{"formula": "CaRhZn2Ga", "sg": "Imm2", "xc": "r2SCAN meta-GGA", "ΔE_f [eV atom⁻¹]": -0.4}
{"formula": "InTa4Se4S4", "sg": "F-43m", "xc": "r2SCAN meta-GGA", "ΔE_f [eV atom⁻¹]": -1.0}
{"formula": "TlEu(CO3)2", "sg": "C2/c", "xc": "r2SCAN meta-GGA", "ΔE_f [eV atom⁻¹]": -1.9}
{"formula": "Y2O2Te", "sg": "Fddd", "xc": "r2SCAN meta-GGA", "ΔE_f [eV atom⁻¹]": -3.2}
{"formula": "Zr2CrNiIr2Al2", "sg": "P-4m2", "xc": "r2SCAN meta-GGA", "ΔE_f [eV atom⁻¹]": -0.7}
{"formula": "Ga3Ge", "sg": "P63/mmc", "xc": "r2SCAN meta-GGA", "ΔE_f [eV atom⁻¹]": 0.3}
{"formula": "Cs(NH3)NH2", "sg": "Pnma", "xc": "r2SCAN meta-GGA", "ΔE_f [eV atom⁻¹]": -0.4}
{"formula": "TiTaMnFe", "sg": "P4mm", "xc": "r2SCAN meta-GGA", "ΔE_f [eV atom⁻¹]": -0.1}
{"formula": "MgZrNi2Bi2", "sg": "I-42d", "xc": "r2SCAN meta-GGA", "ΔE_f [eV atom⁻¹]": -0.4}
{"formula": "C10H10FNO3S", "sg": "P-1", "xc": "r2SCAN+rVV10", "ΔE_f [eV atom⁻¹]": -0.3}
{"formula": "NaAg3Cl6", "sg": "Cmmm", "xc": "r2SCAN+rVV10", "ΔE_f [eV atom⁻¹]": -0.9}
{"formula": "Cs6TeI2Br2", "sg": "C2/m", "xc": "r2SCAN+rVV10", "ΔE_f [eV atom⁻¹]": -1.6}
{"formula": "SrLa2Mn3O9", "sg": "P-3m1", "xc": "r2SCAN+U", "ΔE_f [eV atom⁻¹]": -2.9}
{"formula": "Tb(OH)2Br", "sg": "P21/m", "xc": "r2SCAN+rVV10", "ΔE_f [eV atom⁻¹]": -2.2}
{"formula": "LiSr2CeSe4", "sg": "P2/m", "xc": "r2SCAN+rVV10", "ΔE_f [eV atom⁻¹]": -2.1}
{"formula": "LiAuGa2Se4", "sg": "I-4", "xc": "r2SCAN meta-GGA", "ΔE_f [eV atom⁻¹]": -0.7}